At the r²SCAN+rVV10 level, Sc2HfPt3SnSb2 in #115 shows a G-modulus of 65 GPa and a Young's modulus of 169 GPa.
According to DFT (r2SCAN), NiAu2Pb6 in P-62m has a magnetic moment per atom of 0.00 μB/atom.
According to DFT (r2SCAN), the (111) facet of Pd3Tl in #221 has a specific surface energy of 1.02 J m-2.
At the DFT (r2SCAN) level, a hydrogen interstitial in LuMg2 in #63 shows a binding energy for single-H insertion of 1.16 eV, a partial atomic volume of a single added H atom of 1.3 Å3 and a total magnetic moment of the cell with one extra H atom relative to the pristine cell of -0.82 μB.